Calculated properties

Q: What does r²SCAN+rVV10 give for a (100)-oriented Ir3Ge2Te surface (#14)?
A: The surface energy is 0.84 J/m2.

Task: estimate the r²SCAN result for Al3O3N (#166).
Answer: bulk modulus 234 GPa

Q: What does r²SCAN give for a (110)-oriented ZnMnO2 surface (#31)?
A: The surface energy is 1.06 J/m2.

Q: What does r²SCAN give for Bi2Ge2O7 (P21/c)?
A: The volume is 14.7 Å³/atom.

Q: What does r²SCAN give for a (010)-oriented LiYGe2Se4 surface (#8)?
A: The surface energy is 0.46 J/m2.

Q: What does the Boltzmann equation for a metal (on r²SCAN's electron-phonon coupling, with PBEsol's spin-orbit correction) give for Sc3TeS (#11)?
A: The mean free path of electrons at 300 K in r2SCAN, with any correction for spin-orbit coupling is 3.4 nm, the phonon-limited resistivity at 300 K in r2SCAN, with any correction for spin-orbit coupling is 79.97 μΩ cm, the resistivity at 300 K of a square wire 8 nm wide in r2SCAN, with any correction for spin-orbit coupling is 70.9 μΩ cm, the Drude lifetime of the electrons at 300 K in r2SCAN, with any correction for spin-orbit coupling is 11.8 fs, the ratio of the highest to the lowest resistivity by direction is 2.32 and the phonon-limited resistivity at 300 K along the best direction is 56.53 μΩ cm.

Q: What does HSE give for tetragonal scheelite BiVO4 (#88)?
A: The computed least direct gap is 3.35 eV.

Q: What does r²SCAN give for AgBiS2 (#152)?
A: The shear modulus is 16 GPa and the Young's modulus is 43 GPa.

Q: What does r²SCAN+rVV10 give for a (10-2)-oriented TiTe3 surface (#11)?
A: The work function is 4.61 eV.

Task: estimate the r²SCAN result for LiIr2SnSi2 (P63/mmc).
Answer: density 10.52 g/cm³, energy above competing phases 51 meV/atom, cohesive energy 5.29 eV/atom and states at Fermi level 0.27 per eV per atom

Q: What does r²SCAN+U give for VO2F (#12) (remark: without LO-TO splitting)?
A: The highest zone-center phonon is 1083 cm-1.

Q: What does HSE give for YIrH6 (#154)?
A: The computed least direct gap is 4.03 eV.

Q: What does HSE give for TiSi31C32 (#215)?
A: The density is 3.26 g/cm³ and the energy above competing phases is 40 meV/atom.

Task: estimate the r²SCAN's bands fitted to HSE06's (with spin-orbit coupling) result for CaMg4SnBi2 (#38).
Answer: band gap of the bands used, in HSE06 with spin-orbit coupling 0.12 eV

Q: What does r²SCAN give for SrCoAl4 (Pmma)?
A: The formation energy is -0.36 eV/atom.

Task: estimate the r²SCAN+rVV10 result for Zn4In2As3I5 (Pmm2).
Answer: shear modulus 16 GPa and Young's modulus 41 GPa